At the HISS level, the (001) surface of Al2V2O7 (space group C2/c) (4.8 Å film) shows an electron affinity of 3.80 eV.
At the GGA-PBEsol level, the neutral V_Ga defect in Zr₄AuGaN₂ (space group P6̄m2, hexagonal) (32-atom simulation cell) shows a density of states within about 0.4 eV of the Fermi level of 0.593 states/eV per atom.
According to r2SCAN+rVV10, Mg substituting for In (site 5 of 7) in In7P6Sb (space group Cm) (1 in 21) has a calculated gap between filled and empty levels of 0.000 eV.
According to WC, the neutral Bᵢ defect in Zr₂PdAu₃ (space group P4mm, tetragonal) (24-atom simulation cell) has a density of states within about 0.4 eV of the Fermi level of 0.448 states/eV per atom.
At the EAM (force field) level, ZrTiPd (space group P4/nmm, tetragonal) (remark: doubtful: it relaxed to a cell whose proportions differ from the given one's by over 8%) shows a volume of 19.0 Å³ per atom.
According to GGA-PBEsol, GaAl₄AsSb₄(100) (space group Imm2, orthorhombic) (4.3 Å thick) has a surface energy of 0.53 J/m².
According to GGA-PBEsol, CuNiCo₆Al₄ (space group I4/mmm, tetragonal) has a formation energy of -0.30 eV per atom.
At the rMS-RPBEl level, Si substituting for Al in Fe5Al3 (space group Im-3m) (1 in 12) shows a density of states within about 0.4 eV of the Fermi level of 0.914 states/eV per atom, a spin polarisation near the Fermi level of -13.34 %, a net spin moment of the cell of 10.68 μB and a largest spin moment on one atom of 2.237 μB.
At the GGA-PBEsol level, Ca₂RuGa₃ (space group P6₃/mmc, hexagonal) shows an elastic constant C33 of 177.7 GPa, an elastic constant C44 of 56.20 GPa, a Poisson's ratio (Hill average) of 0.239, a longitudinal speed of sound in a polycrystal of 4.934 km/s, a transverse speed of sound in a polycrystal of 2.889 km/s and an elastic Debye temperature of 359.4 K.
At the MGGAC level, the neutral Laᵢ defect in La₃ScPd₁₂ (space group P4/mmm, tetragonal) (32-atom simulation cell) shows a density of states within about 0.4 eV of the Fermi level of 0.286 states/eV per atom.
At the SevenNet-0 (machine-learned potential) level, MgGdAg (space group P6̄2m, hexagonal) (remark: not the ground state) shows a formation energy of -0.28 eV per atom.
At the r2SCAN meta-GGA level, a neutral Ni vacancy in Pt3NiAl4 (space group P4/mmm) (32-atom cell) shows a mean outward shift of the defect site's first shell of neighbours of -0.032 Å and a largest shift of a host atom of 0.076 Å.